Calculated properties

When YBiO$_2$S (space group P2$_1$/m) is calculated with DFT-r2SCAN, the compression modulus is 88 GPa.
When Ti4ZnGa3 (space group Fmmm) is calculated with DFT-r2SCAN, the compression modulus is 127 GPa.